Simulation summary

At the r2SCAN level, PtRhMgSc (F-43m) shows a first-neighbor distance r(Mg–Rh) of 2.75 Å, a first-neighbor distance r(Sc–Pt) of 2.75 Å and a first-neighbor distance r(Sc–Rh) of 2.75 Å.
At the r²SCAN+rVV10 level, ScRbGeS3 (P2_1/m) shows a first-neighbor distance r(Ge–S) of 2.30 Å, a first-neighbor distance r(Sc–S) of 2.53 Å and a first-neighbor distance r(Rb–S) of 3.29 Å.
According to r2SCAN, Sn3GaPt2Ba2 (Cm) has a first-neighbor distance r(Pt–Ga) of 2.61 Å, a first-neighbor distance r(Pt–Sn) of 2.72 Å, a first-neighbor distance r(Ba–Pt) of 3.40 Å and a first-neighbor distance r(Ba–Ga) of 3.49 Å.
At the r2SCAN level, Co4B3 (C2/c) shows a NN B–B separation of 1.85 Å and a first-neighbor distance r(Co–B) of 1.98 Å.
At the r2SCAN level, PtRh6Ni (C2/m) shows a NN Rh–Rh separation of 2.61 Å, a first-neighbor distance r(Ni–Rh) of 2.63 Å and a first-neighbor distance r(Rh–Pt) of 2.69 Å.
At the r2SCAN level, InCoLa3 (C2/m) shows a first-neighbor distance r(La–Co) of 2.43 Å and a NN In–In separation of 2.94 Å.
According to r2SCAN, MgCdSnF6 (P312) has a first-neighbor distance r(Mg–F) of 2.00 Å, a first-neighbor distance r(Cd–F) of 2.23 Å and a first-neighbor distance r(Sn–F) of 2.42 Å.
At the r2SCAN level, Cu2CmO4 (I4_1/a) shows a first-neighbor distance r(Cu–O) of 1.88 Å and a Cm–O nearest-neighbor distance of 2.44 Å.
According to r²SCAN+rVV10, Y6Sb3TeSe2 (C2/m) has a first-neighbor distance r(Y–Se) of 2.94 Å, a first-neighbor distance r(Y–Sb) of 2.98 Å and a first-neighbor distance r(Y–Te) of 3.06 Å.
According to r2SCAN, PtRhLa2Si4 (Amm2) has a NN Si–Si separation of 2.42 Å, a first-neighbor distance r(Pt–Si) of 2.43 Å, a first-neighbor distance r(Rh–Si) of 2.43 Å and a first-neighbor distance r(La–Si) of 3.18 Å.
According to r²SCAN+rVV10, SnCa3Cl2 (Immm) has a first-neighbor distance r(Ca–Sn) of 2.98 Å and a first-neighbor distance r(Ca–Cl) of 2.99 Å.
At the r2SCAN level, Ni4Sr3Ge4 (I-43m) shows a first-neighbor distance r(Ni–Ge) of 2.38 Å and a first-neighbor distance r(Sr–Ge) of 3.07 Å.
According to r²SCAN+rVV10, NpLi2SbTe4 (P2/m) has a first-neighbor distance r(Li–Te) of 3.00 Å, a first-neighbor distance r(Sb–Te) of 3.09 Å and a first-neighbor distance r(Np–Te) of 3.14 Å.
At the r²SCAN+rVV10 level, BiPbTlS3 (P2_1/m) shows a first-neighbor distance r(Bi–S) of 2.82 Å, a first-neighbor distance r(Pb–S) of 2.83 Å and a first-neighbor distance r(Tl–S) of 3.15 Å.
At the r²SCAN+U level, Pb2VO9P2 (P2_1/c) shows a first-neighbor distance r(P–O) of 1.53 Å, a first-neighbor distance r(V–O) of 1.60 Å and a first-neighbor distance r(Pb–O) of 2.33 Å.
At the r2SCAN level, YCuSe2 (Pnma) shows a first-neighbor distance r(Cu–Se) of 2.41 Å and a first-neighbor distance r(Y–Se) of 2.78 Å.
At the r²SCAN+rVV10 level, C14H19N7 (P-1) shows a first-neighbor distance r(C–H) of 1.08 Å, a first-neighbor distance r(C–N) of 1.33 Å and a NN N–N separation of 1.35 Å.
At the r2SCAN level, In2YCa2 (Pnma) shows a first-neighbor distance r(Ca–In) of 3.20 Å and a first-neighbor distance r(Y–In) of 3.23 Å.
According to r²SCAN+rVV10, PaLi2I8 (C2/m) has a first-neighbor distance r(Li–I) of 2.66 Å and a first-neighbor distance r(Pa–I) of 2.92 Å.
At the r²SCAN+rVV10 level, In4CsBr5 (I4/mmm) shows a first-neighbor distance r(In–Br) of 3.07 Å and a first-neighbor distance r(Cs–Br) of 3.36 Å.
At the r2SCAN level, HfPd2Ge (Cmcm) shows a first-neighbor distance r(Pd–Ge) of 2.52 Å and a first-neighbor distance r(Hf–Ge) of 2.83 Å.
At the r2SCAN level, Zn5Cu6Ti (Cmmm) shows a first-neighbor distance r(Cu–Zn) of 2.48 Å and a first-neighbor distance r(Ti–Cu) of 2.56 Å.
At the r2SCAN level, Ti10BaS16 (P-1) shows a first-neighbor distance r(Ti–S) of 2.38 Å and a first-neighbor distance r(Ba–S) of 3.34 Å.
According to r2SCAN, ZnAuIrMg (Pmmm) has a first-neighbor distance r(Ir–Zn) of 2.70 Å and a first-neighbor distance r(Mg–Au) of 2.70 Å.